DFT results

Compound, Space group, Functional, Calculated height of the onset of absorption above the band gap [eV]
Zn8Te7S, F-43m, "an independent-particle absorption spectrum (r²SCAN, shifted to HSE06's gap)", 0.10